| crystal | space group | system | theory | calculated band gap [eV] |
|---|---|---|---|---|
| rhombohedral ZrCrN2 | R-3m | pressurized to 6 GPa | DFT-r2SCAN | 0.00 |